First-principles data

formula, system, method, remark, smallest pseudocubic lattice constant [Å], middle pseudocubic lattice parameter [Å], longest edge of the pseudocubic cell [Å]
"HfO2 (monoclinic, P21/c) with an overall Sr cation-site occupancy of 6.25%, a compensating O-site vacancy fraction of 3.12% and dopants filling in sequence consecutive cation planes parallel to the polar phase's ac plane", "relaxed lattice, Hf30Sr2O62 simulation cell", LDA, not checked against measurements, 5.053, 5.189, 5.238
Ba-doped tetragonal (P42/nmc) Hf0.5Zr0.5O2 with Ba on 3.12% of cation sites and compensating vacancies on 1.56% of O sites, "0 GPa, Zr16Hf15BaO63 quasirandom supercell, single configuration", LDA, "not checked against measurements; the tetragonal cell is distorted, and is tetragonal only on average", 5.061, 5.063, 5.090
La-doped monoclinic Hf0.5Zr0.5O2 (P21/c) with La on 6.25% of cation sites and charge-compensating vacancies on 1.56% of O sites, "epitaxially strained to the (111) plane of the polar phase at +3% biaxial strain, in its own lowest-energy orientation, single Hf15Zr15La2O63 SQS", r²SCAN, not checked against measurements, 5.034, 5.201, 5.372
Co-doped Pbcn HfO2 (3.12 cat.% Co) with compensating O vacancies on 1.56% of O sites, "0 GPa, Hf31CoO63 quasirandom supercell, single configuration", GGA-PBEsol, not checked against measurements, 4.905, 5.199, 5.705
"tetragonal P42/nmc Hf0.5Zr0.5O2 with Al and Ta substituting 3.12% and 3.12% of the cations, respectively", "0 GPa, Hf15Zr15AlTaO64 quasirandom supercell, single configuration", LDA, not checked against measurements, 5.006, 5.009, 5.107
antipolar Pbca-ZrO2 with 37.5% of the host cations replaced by titanium, "0 GPa, Zr20Ti12O64 quasirandom supercell, single configuration", r2SCAN+rVV10, not checked against measurements, 4.899, 4.980, 5.150
Zn-doped tetragonal (P42/nmc) Hf0.5Zr0.5O2 with Zn on 6.25% of cation sites and compensating vacancies on 3.12% of O sites, "0 GPa, Hf15Zr15Zn2O62 quasirandom supercell, single configuration", GGA-PBEsol, not checked against measurements, 5.059, 5.066, 5.149
antipolar Pbca-ZrO2 with 6.25% of the host cations replaced by germanium, "epitaxially strained to the (001) plane of the polar phase at +1% biaxial strain, in its own lowest-energy orientation, single Zr30Ge2O64 SQS", GGA-PBEsol, not checked against measurements, 4.958, 5.083, 5.332
"tetragonal P42/nmc HfO2 with Y and Nb substituting 6.25% and 6.25% of the cations, respectively", "0 GPa, Hf28Y2Nb2O64 quasirandom supercell, single configuration", HSE, "not checked against measurements; the tetragonal cell is distorted, and is tetragonal only on average", 5.079, 5.092, 5.198
Mg-doped monoclinic Hf0.5Zr0.5O2 (P21/c) with Mg on 3.12% of cation sites and charge-compensating vacancies on 1.56% of O sites, "epitaxially strained to the (001) plane of the polar phase at 0% biaxial strain, in its own lowest-energy orientation, single Zr16Hf15MgO63 SQS", LDA, not checked against measurements, 4.996, 5.188, 5.225
niobium and nitrogen co-doped monoclinic Hf0.5Zr0.5O2 (P21/c) with cation-site and anion-site dopant fractions of 12.5% and 6.25% respectively, "0 GPa, Hf14Zr14Nb4O60N4 quasirandom supercell, single configuration", GGA-PBEsol, not checked against measurements, 5.093, 5.170, 5.278
Cr-doped monoclinic HfO2 (P21/c) with Cr on 18.8% of cation sites and charge-compensating vacancies on 4.69% of O sites, "0 GPa, Hf26Cr6O61 quasirandom supercell, single configuration", r2SCAN+rVV10, not checked against measurements, 5.073, 5.118, 5.240
P21/c monoclinic ZrO2 with 6.25% Gd and 3.12% Ge cation-site substitution and 1.56% compensating O-site vacancies, "0 GPa, Zr29Gd2GeO63 quasirandom supercell, single configuration", r²SCAN, not checked against measurements, 5.188, 5.233, 5.354
non-polar orthorhombic (Pbcn) HfO2 with Sc on 12.5% of the cation sites and Ta on 12.5% of the cation sites, "stress-free, one quasi-random Hf24Sc4Ta4O64 cell", r2SCAN+rVV10, not checked against measurements, 4.869, 5.188, 5.706
monoclinic (P21/c) ZrO2 with Gd on 6.25% of the cation sites and compensating vacancies on 1.56% of the O sites, "clamped to the polar phase's (001) plane at +1% biaxial strain, in its own lowest orientation, one quasi-random Zr30Gd2O63 cell", LDA, not checked against measurements, 5.093, 5.233, 5.268
"antipolar orthorhombic (Pbca) ZrO2 with Al on 3.12% of the cation sites, Gd on 3.12% of the cation sites and compensating vacancies on 1.56% of the O sites", "stress-free, one quasi-random Zr30AlGdO63 cell", r2SCAN+rVV10, not checked against measurements, 5.039, 5.094, 5.254
Hf0.5Zr0.5O2 in the tetragonal P42/nmc structure with Nb replacing 6.25% of the cations and N replacing 3.12% of the anions, "0 GPa, Hf15Zr15Nb2O62N2 quasirandom supercell, single configuration", r2SCAN+rVV10, not checked against measurements, 5.064, 5.065, 5.201
Al-doped tetragonal (P42/nmc) HfO2 with Al on 6.25% of cation sites and compensating vacancies on 1.56% of O sites, "epitaxially strained to the (111) plane of the polar phase at -1% biaxial strain, in its own lowest-energy orientation, single Hf30Al2O63 SQS", r²SCAN, "not checked against measurements; the tetragonal cell is distorted, and is tetragonal only on average", 5.054, 5.056, 5.199
"Y:HfO2 in the antipolar Pbca phase, 18.8 cation% Y, with compensating V_O on 4.69% of O sites", "0 GPa, Hf26Y6O61 quasirandom supercell, single configuration", GGA-PBEsol, a more distorted form of the stress-free antipolar phase is lower, 5.068, 5.116, 5.235
antipolar Pbca-Hf0.5Zr0.5O2 with 6.25% of the host cations replaced by titanium, "epitaxially strained to the (111) plane of the polar phase at +3% biaxial strain, in its own lowest-energy orientation, single Hf15Zr15Ti2O64 SQS", LDA, not checked against measurements, 5.022, 5.057, 5.243
t-phase Hf0.5Zr0.5O2 (space group P42/nmc) with 12.5 cation% Sn, "0 GPa, Hf14Zr14Sn4O64 quasirandom supercell, single configuration", r2SCAN+rVV10, not checked against measurements, 5.070, 5.074, 5.240
Sr-doped monoclinic ZrO2 (P21/c) with Sr on 6.25% of cation sites and charge-compensating vacancies on 3.12% of O sites, "0 GPa, Zr30Sr2O62 quasirandom supercell, single configuration", HSE, not checked against measurements, 5.176, 5.208, 5.353
"orthorhombic antipolar ZrO2 (space group No. 61, Pbca) containing yttrium on 6.25% and tantalum on 6.25% of its cation sites", "0 GPa, Zr28Y2Ta2O64 quasirandom supercell, single configuration", r²SCAN, not checked against measurements, 5.054, 5.105, 5.271
"monoclinic P21/c phase of Hf0.5Zr0.5O2 with 12.5% substitutional P on the cation sublattice, compensated by vacancies on 3.12% of the same sublattice", "0 GPa, Zr14Hf13P4O64 quasirandom supercell, single configuration", r2SCAN+rVV10, not checked against measurements, 5.081, 5.111, 5.326
"orthorhombic antipolar HfO2 (space group No. 61, Pbca) containing lanthanum on 6.25% and tantalum on 6.25% of its cation sites", "0 GPa, Hf28La2Ta2O64 quasirandom supercell, single configuration", GGA-PBEsol, not checked against measurements, 5.030, 5.080, 5.235
"Gd,Ti-codoped t-HfO2 (P42/nmc) with 6.25% Gd and 3.12% Ti on the cation sublattice and 1.56% of O sites vacant for charge compensation", "0 GPa, Hf29Gd2TiO63 quasirandom supercell, single configuration", r²SCAN, not checked against measurements, 5.089, 5.093, 5.187
Dy-doped monoclinic Hf0.5Zr0.5O2 (P21/c) with Dy on 12.5% of cation sites and charge-compensating vacancies on 3.12% of O sites, "0 GPa, Hf14Zr14Dy4O62 quasirandom supercell, single configuration", r²SCAN, not checked against measurements, 5.180, 5.228, 5.338
monoclinic (P21/c) Hf0.5Zr0.5O2 with Sc on 12.5% of the cation sites and compensating vacancies on 3.12% of the O sites, "clamped to the polar phase's (001) plane at 0% biaxial strain, in its own lowest orientation, one quasi-random Hf14Zr14Sc4O62 cell", r²SCAN, not checked against measurements, 5.054, 5.235, 5.303
"Dy:ZrO2 in the antipolar Pbca phase, 18.8 cation% Dy, with compensating V_O on 4.69% of O sites", "0 GPa, Zr26Dy6O61 quasirandom supercell, single configuration", r²SCAN, not checked against measurements; the antipolar phase is strongly distorted; a more distorted form of the stress-free antipolar phase is lower, 5.115, 5.177, 5.274
Sr-doped monoclinic ZrO2 (P21/c) with Sr on 3.12% of cation sites and charge-compensating vacancies on 1.56% of O sites, "epitaxially strained to the (111) plane of the polar phase at +3% biaxial strain, in its own lowest-energy orientation, single Zr31SrO63 SQS", GGA-PBEsol, not checked against measurements, 4.996, 5.167, 5.362
gallium and fluorine co-doped monoclinic Hf0.5Zr0.5O2 (P21/c) with cation-site and anion-site dopant fractions of 6.25% and 3.12% respectively, "0 GPa, Hf15Zr15Ga2O62F2 quasirandom supercell, single configuration", r²SCAN, not checked against measurements, 5.132, 5.168, 5.334
tetragonal (P42/nmc) HfO2 with Sr on 3.12% of the cation sites and compensating vacancies on 1.56% of the O sites, "clamped to the polar phase's (001) plane at -3% biaxial strain, in its own lowest orientation, one quasi-random Hf31SrO63 cell", r2SCAN+rVV10, "not checked against measurements; the tetragonal cell is distorted, and is tetragonal only on average", 4.872, 5.086, 5.249